Calculated properties

Calculations on the Ru2Si–6H-SiC(0001) interface with r²SCAN yield an interface energy E_int of 1.55 J/m^2.